Relaxed structures from a DFT study of B on Al's site at the Al core of the 90° Shockley partial in AlAs (F-43m)

They can include metastable forms and reference structures, such as a clean host or a free molecule. Learned potentials proposed many of the starting structures, and made any amorphous part.

The defect in the dipole's cell (Al287As288B), relaxed in r2SCAN:
576
Lattice="19.6482 -19.728 0.0167 22.0094 19.728 -0.0284 0 0 16.0645" pbc="T T T"
As 20.466 -16.849 0.018
Al 22.777 -16.024 0.031
As 22.641 -13.564 0.008
Al 18.012 -12.732 0.009
As 10.99 -10.261 0.022
As 17.98 -10.268 0.007
Al 27.223 -9.493 0.009
Al 20.305 -9.45 0.004
As 20.342 -6.987 0.005
As 27.236 -7.03 0.01
Al 22.662 -6.162 0.002
Al 29.539 -6.23 0.024
Al 8.614 -6.111 0.019
As 29.605 -3.759 0.019
As 8.522 -3.652 0.021
As 22.794 -3.698 0
Al 3.816 -2.858 0.011
Al 18.209 -2.867 0.001
As 18.574 -0.424 -0.006
Al 1.104 0.419 0.014
Al 7.931 0.408 0.038
As 35.478 2.834 0.009
As 21.189 2.876 -0.007
As 14.359 3.053 0.011
Al 23.519 3.713 -0.008
Al 37.807 3.711 -0.015
Al 9.882 3.771 -0.001
Al 16.659 3.767 0.01
As 30.653 6.119 0.038
As 16.753 6.206 0.007
As 23.635 6.172 -0.002
Al 19.05 7.004 0.001
Al 25.964 6.991 0.004
Al 32.991 6.978 0.003
As 12.156 9.419 -0.012
As 19.067 9.456 0.007
As 26.002 9.455 0
Al 14.457 10.214 0.027
Al 21.367 10.284 -0.003
Al 28.329 10.286 0.012
As 21.324 12.744 -0.008
As 28.303 12.752 -0.005
Al 16.719 13.481 -0.003
Al 23.632 13.57 -0.012
As 23.514 16.03 -0.024
Al 18.884 16.829 -0.024
As 3.439 -0.411 0.071
Al 30.635 3.637 0.098
As 14.429 12.661 0.073
Al 31.92 -3.026 0.231
Al 13.917 0.67 0.301
As 32.475 -0.615 0.743
Al 11.588 0.712 1.471
As 34.777 -0.62 1.75
As 12.261 -3.572 1.866
As 28.85 -0.478 1.942
Al 24.371 0.426 1.934
As 16.986 -16.842 2.012
Al 19.304 -16.014 2.017
As 19.179 -13.557 2.015
As 26.068 -13.526 1.985
Al 14.482 -12.757 2.019
Al 21.492 -12.736 2.012
As 14.477 -10.275 2.014
As 21.453 -10.277 2.01
As 28.352 -10.336 2.017
Al 23.761 -9.452 2.01
Al 30.651 -9.544 2.012
Al 9.83 -9.393 2.034
Al 16.815 -9.445 2.016
As 30.642 -7.107 2.017
As 16.857 -6.975 2.021
As 23.79 -6.994 2.009
As 9.843 -6.9 2.023
Al 19.196 -6.159 2.014
Al 26.102 -6.198 2.007
Al 12.194 -6.055 1.956
As 5.034 -3.663 2.026
As 19.332 -3.696 2.019
As 26.198 -3.732 2.001
Al 35.147 -3.054 2.017
Al 21.671 -2.861 2.004
Al 28.503 -2.94 2.017
Al 14.701 -2.812 1.989
As 22.02 -0.409 1.985
Al 17.532 0.411 2.029
Al 39.32 0.432 1.968
As 4.298 2.88 2.026
As 17.758 2.872 2.005
As 24.692 2.877 1.991
Al 34.2 3.59 2.02
Al 20.062 3.705 2.006
Al 27.058 3.682 2.002
Al 6.579 3.761 1.994
Al 13.177 3.805 2.016
As 34.151 6.087 2.003
As 13.302 6.236 2.004
As 20.178 6.164 2.008
As 27.142 6.152 2.008
Al 8.737 6.935 1.985
Al 15.606 6.989 2.016
Al 22.487 7 2.008
Al 29.487 6.967 2.05
As 15.61 9.431 2.032
As 22.523 9.463 2.007
As 29.516 9.453 2.021
Al 17.906 10.251 2.016
Al 24.84 10.293 2.007
As 17.866 12.705 2.016
As 24.813 12.758 2
Al 20.156 13.547 2.002
Al 27.134 13.601 2.004
As 20.036 16.006 1.986
Al 22.324 16.85 1.982
As 21.987 19.304 1.982
Al 32.93 -6.32 2.124
Al 7.36 -2.777 2.064
As 15.251 -0.413 2.061
Al 4.645 0.427 2.057
As 10.853 3.055 2.146
As 7.021 -0.326 2.181
As 31.766 2.783 2.154
As 32.889 -3.88 2.266
Al 31.079 0.411 2.477
As 11.804 -0.392 3.709
Al 11.2 -2.76 3.934
As 38.113 -0.427 3.917
Al 27.702 0.414 3.898
Al 35.737 0.417 3.886
As 20.459 -16.851 4.021
Al 22.763 -16.023 4.024
As 15.681 -13.564 4.022
As 22.635 -13.568 4.019
Al 18.01 -12.738 4.021
Al 24.935 -12.746 4.01
As 10.993 -10.27 4.035
As 17.981 -10.276 4.02
As 24.887 -10.294 4.013
Al 20.304 -9.455 4.018
Al 27.196 -9.516 4.006
Al 13.318 -9.396 4.015
As 27.189 -7.073 4.014
As 20.344 -6.993 4.018
As 13.339 -6.906 3.996
Al 29.5 -6.351 4.023
Al 22.66 -6.164 4.014
Al 15.7 -6.119 4.027
Al 8.686 -6.001 4.034
As 29.491 -3.929 4.008
As 36.278 -3.784 4.048
As 15.804 -3.652 4.037
As 22.788 -3.704 4.01
As 8.716 -3.485 4.038
Al 3.794 -2.87 4.024
Al 18.187 -2.852 4.024
Al 25.106 -2.885 4.005
As 3.441 -0.42 4.015
As 25.401 -0.426 3.976
Al 1.124 0.422 3.996
Al 20.914 0.421 4.025
As 28.212 2.839 4.032
As 14.323 2.861 3.966
As 21.203 2.876 4.012
As 35.456 2.86 4.008
As 7.855 3.11 3.977
Al 16.617 3.687 4.008
Al 23.533 3.71 4.003
Al 37.802 3.703 3.985
B 9.858 3.826 3.952
As 9.863 5.962 3.951
As 16.723 6.145 4.02
As 23.649 6.174 4.011
Al 12.118 6.941 4.004
Al 19.025 6.971 4.015
Al 25.978 7.004 4.014
Al 32.992 6.966 4.019
As 12.123 9.393 4.016
As 19.054 9.428 4.018
As 26.024 9.476 4.012
Al 14.44 10.173 4.046
Al 21.355 10.268 4.014
Al 28.355 10.326 4.021
As 21.316 12.729 4.009
As 28.362 12.813 4.008
Al 16.71 13.483 4.032
Al 23.622 13.559 4.005
As 23.498 16.017 3.992
Al 18.875 16.845 3.985
As 18.571 -0.409 4.077
Al 14.097 0.39 4.051
Al 30.621 3.63 4.149
As 30.649 6.113 4.082
As 14.436 12.617 4.09
Al 8.08 0.647 4.242
Al 31.701 -3.051 4.268
As 31.187 -0.63 4.802
Al 10.368 0.641 5.365
As 10.831 3.06 5.69
As 28.875 -0.624 5.779
As 34.805 -0.484 5.926
Al 39.302 0.421 5.934
Al 13.183 3.731 5.93
Al 8.739 6.93 5.941
As 16.967 -16.851 6.022
Al 19.292 -16.025 6.027
As 19.17 -13.565 6.03
As 26.068 -13.533 6.028
Al 14.516 -12.718 6.031
Al 21.486 -12.745 6.027
As 21.445 -10.285 6.028
As 28.352 -10.336 5.994
As 14.493 -10.248 6.02
Al 23.753 -9.463 6.019
Al 30.645 -9.525 6.037
Al 9.831 -9.395 6.043
Al 16.829 -9.436 6.027
As 30.639 -7.082 6.049
As 16.87 -6.974 6.024
As 23.775 -7.007 6.024
As 9.843 -6.903 6.039
Al 19.205 -6.159 6.026
Al 26.087 -6.228 6.022
Al 12.192 -6.056 6.025
As 26.159 -3.772 6.022
As 5.016 -3.687 6.023
As 19.34 -3.7 6.023
As 12.254 -3.568 6.025
Al 28.466 -3.046 6.004
Al 35.122 -2.951 6.036
Al 21.678 -2.866 6.022
Al 7.328 -2.781 6.021
As 22.035 -0.417 6.027
Al 24.353 0.437 6.004
As 4.286 2.882 5.991
As 17.737 2.863 6.02
As 24.677 2.887 6.02
Al 20.053 3.693 6.018
Al 27.03 3.706 6.019
Al 6.58 3.752 5.976
As 13.29 6.177 5.999
As 20.172 6.155 6.022
As 27.133 6.169 6.028
As 34.198 6.165 6.026
Al 15.592 6.966 6.027
Al 22.484 6.989 6.018
As 15.605 9.412 6.05
As 22.52 9.452 6.02
As 29.512 9.469 6.036
Al 17.904 10.233 6.025
Al 24.837 10.282 6.019
As 17.874 12.684 6.027
As 24.805 12.745 6.011
Al 20.156 13.551 6.014
Al 27.126 13.583 6.01
As 20.036 16.015 5.996
Al 22.326 16.857 5.997
As 22.004 19.316 5.972
Al 32.939 -6.312 6.108
Al 14.668 -2.794 6.066
As 6.767 -0.374 6.074
Al 4.486 0.419 6.052
Al 17.378 0.416 6.076
Al 34.277 3.7 6.051
Al 29.475 6.989 6.065
As 32.906 -3.869 6.195
As 14.996 -0.351 6.197
As 31.945 2.835 6.173
Al 32.593 0.454 6.488
As 10.235 -0.361 7.666
Al 10.844 -2.753 7.927
Al 27.939 0.418 7.915
Al 35.962 0.398 7.886
Al 9.88 3.771 7.873
As 20.467 -16.85 8.027
Al 22.778 -16.025 8.019
As 15.684 -13.555 8.042
As 22.642 -13.565 8.032
Al 18.013 -12.731 8.041
Al 24.932 -12.707 8.024
As 17.98 -10.267 8.04
As 24.903 -10.258 8.026
Al 27.222 -9.492 8.006
Al 13.327 -9.421 8.034
Al 20.305 -9.449 8.037
As 20.341 -6.986 8.04
As 27.235 -7.029 8.025
As 13.368 -6.947 8.013
Al 22.661 -6.162 8.034
Al 8.616 -6.104 8.047
Al 15.72 -6.144 8.036
As 29.604 -3.758 8.048
As 36.276 -3.799 8.024
As 15.852 -3.688 8.035
As 22.793 -3.697 8.033
As 8.525 -3.643 8.044
Al 3.817 -2.857 8.039
Al 18.212 -2.868 8.037
Al 25.117 -2.871 8.023
As 18.581 -0.425 8.033
As 25.558 -0.422 7.954
As 38.264 -0.434 7.974
Al 1.109 0.419 8.04
Al 20.898 0.423 8.017
As 35.478 2.834 8.041
As 7.631 2.886 8.006
As 21.19 2.875 8.029
As 28.242 2.86 8.005
As 14.339 3.011 7.974
Al 16.639 3.748 8.012
Al 23.52 3.713 8.027
Al 37.807 3.711 8.016
As 9.856 6.209 7.979
As 16.746 6.191 8.037
As 23.636 6.172 8.032
Al 12.161 6.977 8.007
Al 19.043 6.997 8.031
Al 25.965 6.992 8.037
Al 32.991 6.978 8.037
As 12.155 9.417 8.019
As 19.064 9.45 8.036
As 26.003 9.457 8.033
Al 21.365 10.282 8.028
Al 28.33 10.289 8.044
As 21.324 12.743 8.023
As 28.305 12.756 8.026
Al 16.719 13.48 8.029
Al 23.632 13.57 8.02
As 23.514 16.03 8.006
Al 18.883 16.829 8.008
As 10.991 -10.26 8.056
Al 29.538 -6.229 8.05
As 3.446 -0.409 8.096
Al 7.936 0.417 8.06
Al 30.635 3.637 8.132
As 30.653 6.12 8.071
Al 14.456 10.211 8.059
As 14.429 12.659 8.105
Al 31.92 -3.025 8.261
Al 13.97 0.606 8.293
As 32.475 -0.614 8.775
Al 11.65 0.61 9.41
As 34.778 -0.617 9.782
As 12.255 -3.558 9.891
As 10.957 2.942 9.91
As 16.993 -16.84 10.04
Al 19.313 -16.014 10.039
As 19.182 -13.557 10.044
As 26.069 -13.525 10.02
Al 21.495 -12.74 10.04
As 14.478 -10.273 10.048
As 21.457 -10.28 10.04
As 28.341 -10.285 10.026
Al 23.765 -9.453 10.038
Al 30.654 -9.53 10.039
As 30.644 -7.094 10.046
As 23.793 -6.996 10.038
Al 26.105 -6.202 10.031
Al 12.192 -6.045 9.986
As 26.2 -3.735 10.029
Al 35.149 -3.049 10.049
Al 21.671 -2.861 10.039
Al 28.503 -2.94 10.047
Al 14.7 -2.809 10.025
As 28.851 -0.478 9.974
As 22.018 -0.409 10.025
Al 24.37 0.424 9.97
Al 39.325 0.435 9.998
As 4.237 2.871 10.027
As 17.736 2.873 10.027
As 24.69 2.875 10.026
Al 20.046 3.704 10.035
Al 27.057 3.682 10.035
Al 6.499 3.757 9.992
Al 13.223 3.793 9.991
As 34.152 6.088 10.035
As 13.296 6.229 10.033
As 20.173 6.163 10.04
As 27.141 6.152 10.041
Al 8.718 7.003 9.987
Al 15.602 6.986 10.044
Al 22.483 6.998 10.04
As 22.521 9.461 10.038
Al 17.908 10.251 10.046
Al 24.839 10.292 10.039
As 17.868 12.706 10.047
As 24.812 12.757 10.031
Al 20.158 13.548 10.033
Al 27.133 13.6 10.036
As 20.039 16.008 10.018
Al 22.327 16.852 10.013
As 21.993 19.308 10.012
Al 14.483 -12.756 10.052
Al 9.829 -9.389 10.066
Al 16.816 -9.443 10.051
As 16.857 -6.973 10.059
As 9.842 -6.895 10.054
Al 19.196 -6.158 10.05
As 5.034 -3.663 10.056
As 19.33 -3.694 10.057
Al 7.361 -2.782 10.089
As 15.266 -0.415 10.111
Al 4.654 0.426 10.083
Al 17.539 0.411 10.07
Al 34.203 3.591 10.053
Al 29.486 6.968 10.082
As 15.613 9.43 10.063
As 29.516 9.454 10.053
Al 32.934 -6.312 10.154
As 7.036 -0.334 10.205
As 31.768 2.783 10.187
As 32.891 -3.874 10.297
Al 31.08 0.412 10.509
As 11.781 -0.377 11.726
As 38.118 -0.421 11.949
Al 27.702 0.413 11.93
Al 35.741 0.42 11.918
Al 24.933 -12.743 12.043
As 24.888 -10.292 12.046
Al 27.193 -9.503 12.039
Al 13.318 -9.39 12.047
As 27.189 -7.062 12.046
As 13.336 -6.898 12.028
Al 22.664 -6.167 12.046
As 29.493 -3.924 12.04
As 22.79 -3.706 12.043
Al 25.11 -2.891 12.037
Al 11.198 -2.751 11.966
As 3.45 -0.417 12.045
As 25.403 -0.431 12.009
Al 1.13 0.424 12.027
As 14.306 2.868 11.994
As 21.189 2.877 12.043
As 35.462 2.863 12.04
As 7.573 3.012 12.025
Al 16.605 3.688 12.038
Al 23.523 3.708 12.035
Al 37.811 3.703 12.017
Al 9.874 3.777 11.984
As 9.864 6.223 11.988
As 23.646 6.173 12.042
Al 12.157 7.016 12.035
Al 19.021 6.971 12.047
Al 25.975 7.002 12.045
As 19.054 9.429 12.049
As 12.152 9.452 12.046
As 26.023 9.475 12.044
Al 21.355 10.269 12.046
As 21.316 12.73 12.04
As 28.36 12.812 12.039
Al 23.623 13.561 12.037
As 23.499 16.02 12.024
Al 18.882 16.852 12.016
As 20.452 -16.85 12.054
Al 22.754 -16.024 12.056
As 15.684 -13.563 12.054
As 22.635 -13.568 12.051
Al 18.014 -12.74 12.053
As 10.992 -10.267 12.067
As 17.985 -10.277 12.052
Al 20.309 -9.458 12.05
As 20.348 -6.996 12.05
Al 29.502 -6.346 12.054
Al 15.697 -6.111 12.063
Al 8.684 -6 12.067
As 36.285 -3.772 12.079
As 15.796 -3.643 12.08
As 8.713 -3.486 12.071
Al 3.796 -2.869 12.056
Al 18.181 -2.846 12.06
As 18.562 -0.402 12.125
Al 14.08 0.396 12.086
Al 20.907 0.422 12.064
As 28.213 2.838 12.064
As 16.719 6.147 12.051
As 30.649 6.113 12.113
Al 32.993 6.968 12.05
Al 14.465 10.206 12.077
Al 28.354 10.325 12.053
As 14.449 12.643 12.121
Al 16.722 13.498 12.063
Al 30.622 3.63 12.182
Al 31.702 -3.047 12.3
Al 8.055 0.614 12.309
As 31.188 -0.627 12.834
Al 10.367 0.611 13.452
As 28.876 -0.624 13.812
As 28.343 -10.284 14.049
Al 28.468 -3.046 14.038
As 34.807 -0.48 13.957
Al 24.353 0.436 14.035
Al 39.305 0.423 13.968
As 10.97 2.946 14.012
As 24.674 2.885 14.049
Al 13.255 3.735 14.014
Al 27.027 3.705 14.049
As 13.291 6.186 14.03
Al 8.721 6.998 14.007
Al 22.481 6.988 14.05
As 24.801 12.741 14.044
Al 20.16 13.554 14.046
Al 27.121 13.576 14.042
As 20.039 16.018 14.028
Al 22.329 16.86 14.03
As 22.008 19.319 14.004
As 16.973 -16.849 14.059
Al 19.301 -16.024 14.069
As 19.172 -13.565 14.065
As 26.067 -13.524 14.064
Al 14.518 -12.717 14.062
Al 21.488 -12.748 14.063
As 21.449 -10.287 14.062
As 14.494 -10.247 14.05
Al 23.757 -9.462 14.054
Al 30.651 -9.509 14.074
Al 9.83 -9.395 14.075
Al 16.83 -9.436 14.058
As 30.642 -7.069 14.084
As 16.87 -6.974 14.054
As 23.778 -7.008 14.058
As 9.841 -6.902 14.072
Al 32.943 -6.303 14.141
Al 19.206 -6.159 14.057
Al 26.091 -6.232 14.063
Al 12.188 -6.048 14.059
As 26.162 -3.776 14.057
As 5.008 -3.697 14.057
As 19.34 -3.7 14.053
As 12.24 -3.559 14.066
Al 21.678 -2.866 14.053
Al 35.125 -2.946 14.069
Al 7.323 -2.805 14.063
Al 14.652 -2.774 14.107
As 6.753 -0.408 14.135
As 22.035 -0.418 14.059
Al 4.48 0.416 14.094
Al 17.346 0.424 14.119
As 4.228 2.877 14.057
As 17.717 2.871 14.06
Al 20.039 3.693 14.051
Al 34.28 3.701 14.082
Al 6.501 3.757 14.057
As 20.168 6.156 14.054
As 27.132 6.169 14.06
As 34.2 6.166 14.057
Al 15.593 6.973 14.06
Al 29.474 6.989 14.097
As 15.61 9.421 14.083
As 22.518 9.451 14.052
As 29.511 9.468 14.068
Al 17.909 10.238 14.059
Al 24.835 10.279 14.051
As 17.878 12.689 14.059
As 32.909 -3.861 14.228
As 31.947 2.836 14.205
As 14.948 -0.323 14.257
Al 32.594 0.455 14.52
As 10.24 -0.368 15.77
Al 27.94 0.418 15.947
Al 35.962 0.398 15.919
As 13.367 -6.948 16.042
Al 10.84 -2.76 15.989
As 25.56 -0.422 15.985
As 38.264 -0.433 16.005
Al 20.893 0.423 16.046
As 7.632 2.879 16.037
As 28.242 2.86 16.036
As 9.859 6.209 16.009
Al 12.163 6.979 16.043
As 15.683 -13.555 16.074
Al 24.929 -12.703 16.059
As 24.902 -10.255 16.065
Al 13.327 -9.421 16.064
Al 15.718 -6.142 16.065
As 36.277 -3.798 16.056
As 15.849 -3.685 16.062
Al 25.118 -2.871 16.056
